Computed values

amorphous InGaZnO4 of low density (5.24 g/cm³), O atom (bonded to 1 In, 1 Ga and 1 Zn; 2.37 Å from the defect) at interstitial H (charge -1; as a hydroxyl; nearest metals Zn at 2.5 Å, In at 2.7 Å, In at 2.7 Å, Zn at 3.1 Å and In at 3.3 Å)
functional: DFT (r2SCAN)
remark: not checked against measurements; a learned potential made the glass; it may ionize in a larger cell; metals trap two of the electrons, and in HSE06 such forms are almost never as stable as charge +1; includes a lasting rearrangement of the glass; without the cell's charged background, about 0.2 eV higher per unit of positive charge; with the core hole its sign may differ
O 1s binding energy shift without final-state effects, relative to the O average in the defect-free film: -0.53 eV
initial-state chemical shift of the O 1s XPS binding energy from the same atom's defect-free value: -0.15 eV